DFT-HSE06 run on ordered In0.25Al0.75As0.5P0.5 (P3m1, No. 156), uniaxially strained by -1% along [11-20] finished: average strain perpendicular to the loading direction = 0.247 %